DFT results

the reaction MoO(NH)(OH)* + H* → MoO(NH)* + H2O* on Mo/N-terminated β-Mo2N(001) by harmonic transition-state theory on r2SCAN+rVV10//rev-vdW-DF2 (remark: the same calculation in rev-vdW-DF2 missed its lab check on barriers) => log10(kf/s⁻¹) at 200 °C, per site at unit coverages -0.6, log10(kf/s⁻¹) at 300 °C, per site at unit coverages 1.9, log10(kf/s⁻¹) at 400 °C, per site at unit coverages 3.6, lg(k_rev/s⁻¹) at 300 °C, site-normalised, unit coverages 7.8